Sc3Ru2Pt (space group P4/mmm, no. 123) / MACE-MPA-0 (machine-learned potential) / shear modulus (Hill average) 66.82 GPa / Young's modulus (Hill average) 174.2 GPa / elastic constant C11 260.9 GPa / elastic constant C12 90.07 GPa / elastic constant C13 90.33 GPa / elastic constant C33 266.6 GPa
PrSn3, (111) film, with a thickness of about 8 Å / DFT-LDA / spin polarisation near the Fermi level 85.40 % / largest spin moment on one atom 2.118 μB
FrRb2TaTe4 (space group I-42m, no. 121), neutral Ta-site vacancy, calculated in a cell of 32 atoms / PBE0 / calculated widest gap near the Fermi level 1.510 eV / calculated gap between filled and empty levels 1.510 eV / net spin moment of the cell 3 μB / largest spin moment on one atom 0.484 μB
Zr6RuTe2 (space group P31m), S substituting for Te, 1 in 6 / PBEsol+DMFT / largest lasting moment of a d shell in the paramagnet 0.067 μB / largest instantaneous moment of a d shell 1.515 μB
ZnCu3O4 (space group Pm-3m) / DFT (PBEsol) / elastic Debye temperature 418.4 K
ScBiSb2Se6 (space group Cm), sheet, 1 layer / r2SCAN+rVV10 / electron effective mass 0.22 m_e
ordered Bi2Sn0.5Si0.5O5 (space group Cm, no. 8) / DFT (PBEsol) / volume 14.7 Å³/atom
HfSe2 (hafnium diselenide), sheet / r2SCAN+D3(BJ) / ionization potential 5.90 eV